First-principles data

Calculations on cubic Y3InO6 (space group Ia-3) (carriers: electrons) with HSE06 with spin-orbit coupling where it matters, at 300 K yield a density of states effective mass for electrons m_de with the HSE06 hybrid functional of 0.38 m_0.